Computed values

crystal; system; method; remark; result
slab of Si(111) whose top-layer atoms are each capped with one H; etch step (*Si)3Si• + SF4(g) → (*Si)3SiF + SF3(g) (the dangling bond taking F from SF4), 1.15 nm² surface cell; r²SCAN+rVV10; not checked against measurements; "ΔE_ads prior to reaction (< 0 when bound) -0.60 eV; reaction energy ΔE_r (free reactants to adsorbed products, desorption excluded) -1.97 eV"
α-cristobalite SiO2(101) with 4.9 single silanols per nm²; reaction O-H* + GaEt3 → O-GaEt2* + C2H6 (first ligand exchange), 1.63 nm² cell; ωB97M-V//r²SCAN+rVV10 with a CCSD(T) cluster correction; not checked against measurements; "adsorption energy of the reactant before it reacts (negative values mean binding) -1.00 eV; reaction energy with both reactants and products at infinite separation -1.51 eV; E(adsorbed products) − E(separated reactants), before desorption -1.89 eV; desorption energy of the gaseous product 0.38 eV"
Si0.5Ge0.5(100) 2×1 with a single F bonded to each dimer atom; "etch step F2(g) → F (on a further Ge) + F (on its neighbour Ge and a further Ge), with the surface's Ge-Ge parted (the first reaction of F2 near the Si-Ge back bond of (*Ge)(*Si)SiF2; once the site has reacted with 1 F2), site with one Si initially bonded to two F (1.59, 1.59 Å), one Si (2.34 Å) and one Ge (2.38 Å), cell area 1.22 nm²"; rev-vdW-DF2//r²SCAN+rVV10; "not checked against measurements; one random arrangement of the alloy"; "ΔE_ads before reaction (negative if bound) -0.14 eV; E(product) − E(separated reactants) -4.53 eV"
Ge(100)-(2×1) passivated with one Cl per dimer atom (two per dimer); "etch step Cl2(g) → Cl (on its neighbour Ge) + Cl (on the site's own Ge), with the surface's Ge-Ge (the named bond) parted (the first reaction of Cl2 near the Ge-Ge back bond of (*Ge)2GeCl2; once the site has reacted with 1 Cl2), 1.28 nm² surface cell"; HSE06-D3(BJ)//r²SCAN+rVV10; "not checked against measurements; includes the strain of a crowded layer"; "ΔE_ads before reaction (negative if bound) -0.23 eV; E(product) − E(separated reactants) -2.10 eV"
β-Si3N4(0001) with 6.0 NH2 and 6.0 NH per nm²; reaction N-H* + Ta(NtBu)(NEt2)3 → N-Ta(NtBu)(NEt2)2* + HNEt2 (first ligand exchange), 1.50 nm² cell; RPBE//r²SCAN+rVV10; not checked against measurements; "adsorption energy of the reactant before it reacts (negative values mean binding) 0.81 eV; reaction energy with both reactants and products at infinite separation 0.58 eV; E_rxn at the most stable site found (separated products vs. separated reactants) 0.59 eV; E(adsorbed products) − E(separated reactants), before desorption 3.00 eV"